DFT results

r2SCAN run on Rh3PtSi2 [No. 26] finished: Bader partial charge averaged over Rh sites = -0.54 e, Bader partial charge averaged over Pt sites = -0.63 e, Bader partial charge averaged over Si sites = 1.13 e
r2SCAN+rVV10 run on Cs4LaI7 [No. 12] finished: Bader partial charge averaged over Cs sites = 0.83 e, Bader partial charge averaged over La sites = 1.86 e, Bader partial charge averaged over I sites = -0.74 e
r2SCAN run on Sr2CuGa3 [No. 69] finished: Bader partial charge averaged over Sr sites = 1.37 e, Bader partial charge averaged over Cu sites = -0.62 e, Bader partial charge averaged over Ga sites = -0.71 e
r2SCAN+U run on BiCu3Ni4O12 [No. 204] finished: Bader partial charge averaged over Bi sites = 2.04 e, Bader partial charge averaged over Cu sites = 1.31 e, Bader partial charge averaged over Ni sites = 1.48 e, Bader partial charge averaged over O sites = -0.99 e